Calculated properties

Bi1 Ge2 Sb3 Te8 (Pm, #6) | DFT-r2SCAN | E_f 0.03 eV/atom
C1 Ge2 Si3 (Imm2, #44) | PET-MAD-S 1.6 (machine-learned potential) | E_f 0.16 eV/atom
Cd1 Hg5 S6 (Pm, #6) | SevenNet-0+D3(BJ) (machine-learned potential) | E_f -0.28 eV/atom
As1 Ca6 N1 Sb2 (Fm-3m, #225) | DFT-PBE | E_f -1.03 eV/atom